Computed values

Within HSE06 ΔSCF on r2SCAN+rVV10 geometries, an N atom (in C2H8AlN2; bonded to H, N and Al; accepting 2 H bonds from N, donating an H bond to N) of the adsorbed product of the step N-AlEt2* + N2H4 → N-AlEt(NHNH2)* + C2H6 (earlier: AlEt3 monomer binds at N-H and loses Et as C2H6) on AlN(10-10) with one NH2 adsorbed at each top-layer Al site and one H at each top-layer N site (areal coverage of 1.08 per square nanometer) (remark: not checked against measurements; the product may have lower forms) is found to have a N 1s core-level shift with respect to N bound to 2 H and another N in gaseous N2H4 of -3.73 eV.